Computed values

Calculations on HN(CH3)2(ads) on NiSi2(111) with Si termination with r2SCAN+rVV10//rev-vdW-DF2 (remark: the same calculation in rev-vdW-DF2 missed its lab check on binding energies) yield a Gibbs free energy change on adsorption (harmonic) at 200 °C and 10 Pa of -0.03 eV, a Gibbs free energy change on adsorption (harmonic) at 300 °C and 10 Pa of 0.23 eV and a Gibbs free energy change on adsorption (harmonic) at 400 °C and 10 Pa of 0.48 eV. Calculations on Al(C2H5)2(EtCp) adsorbed on Al/Ni-terminated NiAl(110) with optB88-vdW//rev-vdW-DF2 (remark: the same calculation in rev-vdW-DF2 missed its lab check on binding energies; a bond is so stretched that an adsorbate may be little more than its pieces; some starts fell apart, so it may be short-lived) yield a Gibbs free energy change on adsorption (harmonic) at 200 °C and 10 Pa of 0.13 eV, a Gibbs free energy change on adsorption (harmonic) at 300 °C and 10 Pa of 0.44 eV and a Gibbs free energy change on adsorption (harmonic) at 400 °C and 10 Pa of 0.74 eV.